Simulation summary

Calculations on a substitutional Ru impurity at the Si site (Ru_{Si}) in GeSi3 (P-4m2, #115) (ordered alloy, Wyckoff 1c, NN: 4 Si, d_avg = 2.36 Å, growth limit of lowest defect formation energy, Δμ(Ru) = -1.7 eV, Δμ(Si) = 0 eV vs. elements) with r²SCAN with HSE06 band edges (remark: not checked against measurements) yield a formation energy with Fermi level at valence band top (charge 0) of 2.50 eV, a formation energy with Fermi level at valence band top (charge -1) of 3.57 eV, a formation energy with Fermi level at valence band top (charge -2) of 4.91 eV and a formation energy with Fermi level in mid gap of 2.50 eV.

With r²SCAN with HSE06 band edges, we obtain for a substitutional In atom (In_{Ge}) in alpha-germanium (at the chemical-potential limit giving the lowest formation energy, Δμ(In) = 0 eV, Δμ(Ge) = 0 eV (elemental references)) (remark: an unsure finite-size correction; not checked against measurements) a formation energy with Fermi level at valence band top (charge 0) of 0.80 eV, a formation energy with Fermi level at valence band top (charge -1) of 0.85 eV and a formation energy with Fermi level in mid gap of 0.48 eV.

Calculations on a substitutional H impurity at the O site (H_{O}) in sinoite (disilicon dinitride oxide) (at the chemical-potential limit giving the lowest formation energy, Δμ(H) = -0.71 eV, Δμ(O) = -4.66 eV (elemental references)) with r²SCAN with HSE06 band edges (remark: not checked against measurements) yield a formation energy with Fermi level at valence band top (charge +1) of -0.85 eV, a formation energy with Fermi level at valence band top (charge 0) of 3.08 eV, a formation energy with Fermi level at valence band top (charge -1) of 6.70 eV and a formation energy with Fermi level in mid gap of 2.46 eV.

Calculations on Ag on Cd's site in zinc-blende CdS (F-43m) (in the growth that favours it most, with chemical potentials relative to the elements of -0.17 eV for Ag and -1.58 eV for Cd) with r²SCAN with HSE06 band edges + a polaron self-interaction correction (remark: not checked against measurements) yield a formation energy with Fermi level at valence band top (charge 0) of 0.88 eV.

Calculations on a substitutional Al impurity at the W site (Al_{W}) in tungstenite (tungsten disulfide) (P6_3/mmc, #194) (chemical potentials referenced to the elemental phases) with HSE06 (remark: a hybrid suits this metal reservoir poorly; not checked against measurements) yield a formation energy with Fermi level at valence band top (charge -2) of 4.45 eV.

With r²SCAN with HSE06 band edges, we obtain for K on Si's site in 4H-SiC (P63mc) (on the 2a site with 4 C neighbours at a mean 1.88 Å, in the growth that favours it most, with chemical potentials relative to the elements of 0 eV for K and -0.53 eV for Si) (remark: not converged with the cell's size; not checked against measurements) a formation energy with Fermi level at valence band top (charge +1) of 7.61 eV, a formation energy with Fermi level at valence band top (charge 0) of 8.88 eV, a formation energy with Fermi level at valence band top (charge -1) of 10.69 eV, a formation energy with Fermi level at valence band top (charge -2) of 12.96 eV and a formation energy with Fermi level in mid gap of 8.88 eV.

With r²SCAN with HSE06 band edges, we obtain for a substitutional Pt impurity at the Zr site (Pt_{Zr}) in t-zirconia (at the chemical-potential limit giving the lowest formation energy, Δμ(Pt) = 0 eV, Δμ(Zr) = -8.96 eV (elemental references)) (remark: an unsure finite-size correction; not checked against measurements) a formation energy with Fermi level at valence band top (charge +6) of -4.88 eV.

Calculations on a substitutional Sn impurity at the Al site (Sn_{Al}) in alpha-aluminum fluoride (at the chemical-potential limit giving the lowest formation energy, Δμ(Sn) = -1.57 eV, Δμ(Al) = -6.64 eV (elemental references)) with r²SCAN with HSE06 band edges (remark: not checked against measurements) yield a formation energy with Fermi level at valence band top (charge +1) of -4.24 eV, a formation energy with Fermi level at valence band top (charge 0) of 2.22 eV, a formation energy with Fermi level at valence band top (charge -1) of 9.02 eV and a formation energy with Fermi level in mid gap of 1.01 eV.

Calculations on Sn on Pb's site in tetragonal PbTiO3 (P4mm) (in the growth that favours it most, with chemical potentials relative to the elements of -0.23 eV for Sn and 0 eV for Pb) with r²SCAN with HSE06 band edges (remark: not checked against measurements) yield a formation energy with Fermi level at valence band top (charge +2) of -1.51 eV, a formation energy with Fermi level at valence band top (charge 0) of 0.56 eV and a formation energy with Fermi level in mid gap of 0.56 eV.

Calculations on the B interstitial (B_{i}) in α-gallium oxide (dopant-favourable growth limit, μ_B − μ_B(elemental) = -1.53 eV) with r²SCAN with HSE06 band edges + a hydrogenic model with r²SCAN's band mass (remark: a lower state may be missing; not checked against measurements) yield a formation energy with Fermi level at valence band top (charge 0) of 5.67 eV.

With r²SCAN with HSE06 band edges, we obtain for a substitutional Si impurity at the As site (Si_{As}) in cubic boron arsenide (at the chemical-potential limit giving the lowest formation energy, Δμ(Si) = -0.33 eV, Δμ(As) = 0 eV (elemental references)) (remark: not checked against measurements) a formation energy with Fermi level at valence band top (charge -1) of 1.48 eV and a formation energy with Fermi level in mid gap of 0.56 eV.

Calculations on a substitutional Li impurity at the Be site (Li_{Be}) in wurtzite beryllium oxide (P6_3mc, #186) (at the chemical-potential limit giving the lowest formation energy, Δμ(Li) = -2.45 eV, Δμ(Be) = -4.85 eV (elemental references)) with r²SCAN with HSE06 band edges + a polaron self-interaction correction (remark: not checked against measurements) yield a formation energy with Fermi level at valence band top (charge 0) of 1.69 eV.

With HSE06, we obtain for interstitial W in HfZrO4 (Cmmm) (with the pure elements as reservoirs) (remark: a lower state may be missing; an unsure finite-size correction; a hybrid suits this metal reservoir poorly; not checked against measurements) a formation energy with Fermi level at valence band top (charge +6) of -12.95 eV.

With HSE06, we obtain for the As interstitial (As_{i}) in ceria (CeO2) (Fm-3m, #225) (chemical potentials referenced to the elemental phases) (remark: a lower state may be missing; an unsure finite-size correction; not checked against measurements) a formation energy with Fermi level at valence band top (charge +5) of -7.15 eV.

Calculations on P on Se's site in α-GeSe (Pnma) (in the growth that favours it most, with chemical potentials relative to the elements of -0.06 eV for P and -0.45 eV for Se) with r²SCAN+rVV10 with HSE06 band edges + a hydrogenic model with r²SCAN's band mass (remark: not checked against measurements) yield a formation energy with Fermi level at valence band top (charge 0) of 1.09 eV.

With r²SCAN+rVV10 with HSE06 band edges + a polaron self-interaction correction, we obtain for a substitutional Ru impurity at the In site (Ru_{In}) in In3AlAs4 (P-43m, #215) (atomically ordered alloy, growth limit most favourable to defect formation, ruthenium and indium chemical potentials of -0.63 and -0.34 eV, respectively, measured from the elements) (remark: not checked against measurements) a formation energy with Fermi level at valence band top (charge 0) of 2.68 eV.

With r²SCAN with HSE06 band edges, we obtain for a substitutional Si impurity at the O site (Si_{O}) in ZnInGaO4 (indium gallium zinc oxide) (R3m, #160) (3a site coordinated by 1 Zn and 3 In, average neighbour distance 2.13 Å, at the chemical potentials giving the lowest formation energy, μ_Si = -3.15 eV and μ_O = -3.07 eV referenced to the elements) (remark: a lower state may be missing; an unsure finite-size correction; not checked against measurements) a formation energy with Fermi level at valence band top (charge +6) of -7.81 eV, a formation energy with Fermi level at valence band top (charge +4) of -5.77 eV and a formation energy with Fermi level in mid gap of 0.28 eV.

With r²SCAN with HSE06 band edges, we obtain for interstitial Cl in cubic Sc2O3 (Ia-3) (in the growth that favours it most, with chemical potentials relative to the elements of -1.2 eV for Cl) (remark: a lower state may be missing; not checked against measurements) a formation energy with Fermi level at valence band top (charge +2) of 2.86 eV, a formation energy with Fermi level at valence band top (charge +1) of 3.47 eV, a formation energy with Fermi level at valence band top (charge 0) of 5.37 eV, a formation energy with Fermi level at valence band top (charge -1) of 7.18 eV and a formation energy with Fermi level in mid gap of 4.34 eV.

With r²SCAN with HSE06 band edges, we obtain for a substitutional Zn impurity at the Si site (Zn_{Si}) in alpha-silicon nitride (Wyckoff 6c, CN = 4 (N), d_avg = 1.73 Å, growth conditions minimizing the formation energy, with μ_Zn − μ_Zn(element) = -0.2 eV and μ_Si − μ_Si(element) = -1.6 eV) (remark: not checked against measurements) a formation energy with Fermi level at valence band top (charge 0) of 5.11 eV, a formation energy with Fermi level at valence band top (charge -2) of 8.05 eV and a formation energy with Fermi level in mid gap of 1.92 eV.

Calculations on a substitutional S impurity at the Sb site (S_{Sb}) in AlSb (aluminum antimonide) (F-43m, #216) (at the chemical-potential limit giving the lowest formation energy, Δμ(S) = -2.1 eV, Δμ(Sb) = -0.48 eV (elemental references)) with r²SCAN+rVV10 with HSE06 band edges (remark: not converged with the cell's size; not checked against measurements) yield a formation energy with Fermi level at valence band top (charge -1) of 3.68 eV.

With r²SCAN with HSE06 band edges, we obtain for interstitial As in ScAl7N8 (Cm) (an ordered alloy, in the growth that favours it most, with chemical potentials relative to the elements of 0 eV for As) (remark: a lower state may be missing; not checked against measurements) a formation energy with Fermi level at valence band top (charge +2) of 3.25 eV, a formation energy with Fermi level at valence band top (charge +1) of 4.83 eV, a formation energy with Fermi level at valence band top (charge 0) of 7.20 eV, a formation energy with Fermi level at valence band top (charge -1) of 10.84 eV and a formation energy with Fermi level in mid gap of 7.20 eV.

With r²SCAN with HSE06 band edges, we obtain for the Mo interstitial (Mo_{i}) in ferroelectric lithium niobate (dopant-favourable growth limit, μ_Mo − μ_Mo(elemental) = 0 eV) (remark: a lower state may be missing; not checked against measurements) a formation energy with Fermi level at valence band top (charge +2) of -5.26 eV, a formation energy with Fermi level at valence band top (charge +1) of -1.23 eV and a formation energy with Fermi level at valence band top (charge 0) of 2.65 eV.

With r²SCAN with HSE06 band edges, we obtain for Sb on Si's site in alpha-quartz SiO2 (P3221) (in the growth that favours it most, with chemical potentials relative to the elements of -0.57 eV for Sb and -5.13 eV for Si) (remark: not converged with the cell's size; not checked against measurements) a formation energy with Fermi level at valence band top (charge +1) of -1.04 eV, a formation energy with Fermi level at valence band top (charge 0) of 2.44 eV, a formation energy with Fermi level at valence band top (charge -1) of 6.49 eV, a formation energy with Fermi level at valence band top (charge -2) of 14.91 eV and a formation energy with Fermi level in mid gap of 2.44 eV.

With r²SCAN with HSE06 band edges + a polaron self-interaction correction, we obtain for Nb on Bi's site in Aurivillius-phase SrBi2Ta2O9 (Cmc21) (in the growth that favours it most, with chemical potentials relative to the elements of -4.82 eV for Nb and 0 eV for Bi) (remark: not checked against measurements) a formation energy with Fermi level at valence band top (charge +1) of -0.24 eV.

Calculations on vanadium (V, which isn't a vacancy) on Mo's site in 2H-MoS2 (P63/mmc) (in the growth that favours it most, with chemical potentials relative to the elements of -3.09 eV for V and -2.86 eV for Mo) with r²SCAN+rVV10 with HSE06 band edges (remark: not checked against measurements) yield a formation energy with Fermi level at valence band top (charge -1) of 0.46 eV and a formation energy with Fermi level in mid gap of -0.28 eV.

With r²SCAN with HSE06 band edges + a polaron self-interaction correction, we obtain for a substitutional Cd impurity at the Al site (Cd_{Al}) in GaAl7N8 (Cm, #8) (ordered alloy, lattice site 2a, coordination shell N ×4 at avg. 1.90 Å, best-case growth for forming this defect, Δμ(Cd) = 0 eV, Δμ(Al) = -2.23 eV w.r.t. the pure elements) (remark: not converged with the cell's size; not checked against measurements) a formation energy with Fermi level at valence band top (charge 0) of 4.11 eV.